compound & symmetry & system & method & remark & result \\
\hline
Hf2TiSe6 & C2/m & +1% uniaxial strain along [010], other dimensions held & rev-vdW-DF2 & - & density of electronic states g(E) within roughly 0.2 eV on either side of the Fermi level 0.149 states/eV per atom; ΔE vs. the undeformed cell 0.657 meV per atom; uniaxial stress (+ tensile, − compressive) 1.072 GPa \\
cobalt monogermanide & P6/mmm, no. 191 & - & PET-OMat-S (machine-learned potential) & - & mean atomic volume 13.9 Å³ per atom \\
Ag3TeS3F & R3m, no. 160 & - & sX-LDA & - & calculated minimum direct energy gap 2.326 eV; directionally averaged hole effective mass (harmonic mean) 0.662 m_0 \\
Ga4Ag3Pt & R3, no. 146 & - & HSE06 & doubtful: it includes the strain energy of another functional's geometry & formation energy -0.17 eV per atom \\